{"formula": "orthorhombic Cs2Cd2BiSb", "sg": "Pmm2, orthorhombic", "xc": "HSE", "calculated least direct gap [eV]": 0.17}